Calculations on SnSrAs (space group P4/nmm, #129) with r²SCAN+rVV10 yield a formation energy of -0.91 eV/atom.